[r2SCAN] C (Fd-3m), Be on C's site, charge +1, 3 unpaired electrons: on-site spring constant k_min of beryllium in the most compliant direction = 17.4 eV/Å², Be self-force constant in the principal direction of intermediate stiffness = 18.4 eV/Å², on-site IFC of Be (stiffest axis) = 18.4 eV/Å²